{"formula": "Ra2TeH2", "sg": "I4/mmm", "xc": "PET-MAD-S 1.6 (machine-learned potential)", "bulk modulus K [GPa]": 29}